alpha-aluminum oxide, Rh interstitial, charge +2, spin 1/2, about Ci symmetry, nucleus: Rh with 6 O at 2.01 to 2.16 Å and 2 Al at 2.27 to 2.28 Å, part of the defect and with the most spin by HSE06 hybrid DFT (remark: transition-metal guests' couplings missed their lab check; the orbital term is left out, and may be large) -> smallest-magnitude eigenvalue of the ¹⁰³Rh hyperfine tensor A -7.18 MHz, ¹⁰³Rh principal hyperfine coupling of intermediate magnitude 64.6 MHz, rhodium-103 principal hyperfine constant largest in magnitude 71.2 MHz, core-polarisation contribution to A_iso(Rh-103) 15.5 MHz